CuNi2AsO6 (R3, No. 146) / DFT-HSE06 / ε_∞: 9.86 / n: 3.14 / n_max − n_min: 0.297 / below-gap reflectance: 0.267 / optical polarizability: 17.1 Å³ per formula unit
K2AuBi (Cmcm) / DFT-HSE06 / ε_∞: 7.78 / n: 2.79 / n_max − n_min: 0.765 / below-gap reflectance: 0.223 / optical polarizability: 22.7 Å³ per formula unit
CuAl2O4 (I4_1/amd, No. 141) / r2SCAN and HSE06 / ε_∞: 3.57 / ionic permittivity: 28.1 / n: 1.89 / n_max − n_min: 0.014 / below-gap reflectance: 0.095 / optical polarizability: 7.19 Å³ per formula unit
ZrWO4 (I4_1/amd, No. 141) / DFT-HSE06 / ε_∞: 5.42 / n: 2.33 / n_max − n_min: 0.017 / below-gap reflectance: 0.159 / optical polarizability: 9.03 Å³ per formula unit
orthorhombic SrTcO3 / r2SCAN and HSE06 / ε_∞: 6.10 / ionic permittivity: 16.0 / n: 2.47 / n_max − n_min: 0.009 / below-gap reflectance: 0.180 / optical polarizability: 9.30 Å³ per formula unit
Mg2CdS3 (Fdd2) / DFT-r2SCAN / ε_∞: 4.25 / ionic permittivity: 2.81 / n: 2.06 / n_max − n_min: 0.003 / below-gap reflectance: 0.120 / optical polarizability: 17.5 Å³ per formula unit
La4N2S3 (Pnnm, No. 58) / DFT-HSE06 / ε_∞: 5.94 / n: 2.44 / n_max − n_min: 0.049 / below-gap reflectance: 0.175 / optical polarizability: 31.9 Å³ per formula unit
Cu2CdSiTe2Se2 (Fmm2, No. 42) / r2SCAN and r2SCAN+rVV10 / ε_∞: 9.74 / ionic permittivity: 2.39 / n: 3.12 / n_max − n_min: 0.114 / below-gap reflectance: 0.265 / optical polarizability: 35.2 Å³ per formula unit
orthorhombic MgGeN2 / DFT-HSE06 / ε_∞: 4.48 / n: 2.12 / n_max − n_min: 0.039 / below-gap reflectance: 0.128 / optical polarizability: 6.02 Å³ per formula unit
Cs2MnFe(CN)6 (Fm-3m, No. 225) / DFT-HSE06 / ε_∞: 2.84 / n: 1.69 / n_max − n_min: 0.000 / below-gap reflectance: 0.065 / optical polarizability: 26.2 Å³ per formula unit
MgTe6O13 (R-3, No. 148) / DFT-HSE06 / ε_∞: 4.50 / n: 2.12 / n_max − n_min: 0.127 / below-gap reflectance: 0.129 / optical polarizability: 37.0 Å³ per formula unit
K3Y(BO3)2 (Pnnm, No. 58) / DFT-r2SCAN / ε_∞: 2.70 / ionic permittivity: 6.24 / n: 1.64 / n_max − n_min: 0.077 / below-gap reflectance: 0.059 / optical polarizability: 15.2 Å³ per formula unit
Ba2SeS (I41/amd) / r2SCAN and r2SCAN+rVV10 / ε_∞: 4.61 / ionic permittivity: 7.98 / n: 2.15 / n_max − n_min: 0.000 / below-gap reflectance: 0.133 / optical polarizability: 17.9 Å³ per formula unit
YPtCrO6 (P-31c, No. 163) / DFT-HSE06 / ε_∞: 11.1 / n: 3.33 / n_max − n_min: 1.203 / below-gap reflectance: 0.290 / optical polarizability: 19.7 Å³ per formula unit
RbPd2F5 (Imma) / DFT-HSE06 / ε_∞: 2.81 / n: 1.67 / n_max − n_min: 0.078 / below-gap reflectance: 0.064 / optical polarizability: 11.7 Å³ per formula unit
Se2S (P1, No. 1) / DFT-HSE06 / ε_∞: 5.47 / n: 2.34 / n_max − n_min: 0.710 / below-gap reflectance: 0.161 / optical polarizability: 12.6 Å³ per formula unit